gas-phase reaction TiCl3(StBu) → TiCl3(SH) + Me2C=CH2
functional: CCSD(T)//PBE0-D3(BJ)
remark: not checked against measurements
heat of reaction at 298 K (ΔH, negative if exothermic): 88.0 kJ/mol

gas-phase reaction SiH2F2 → SiHF2 + H
functional: ωB97M-V//PBE0-D3(BJ)
remark: not checked against measurements
ΔH_rxn at 298 K: 403.8 kJ/mol